DFT results

tetragonal Fe4Ga intermetallic in No. 87, (1 2 1) face by the study of adsorption in BEEF-vdW (on RPBE's structures) -> σ(E_ads) of COOH from the BEEF-vdW ensemble 0.21 eV, BEEF-vdW ensemble standard deviation of E_ads(COOH) − E_ads(HCOO) 0.24 eV, σ(E_ads) of HCOO from the BEEF-vdW ensemble 0.29 eV